First-principles data

When Cs4Zn4AsP3 (Imm2) is calculated with DFT-HSE06, the average bond length from As to its 3 closest atoms is 2.448 Å.
We ran DFT-r2SCAN on InB4PSb3As (P1) and found that its average bond length from As to its 3 closest atoms is 2.153 Å.
We ran r2SCAN+D3(BJ) on As3P (P-1) and found that its average bond length from As to its 3 closest atoms is 2.433 Å.
We ran DFT-HSE06 on FeAsTe (P21/c) and found that its average bond length from As to its 3 closest atoms is 2.328 Å.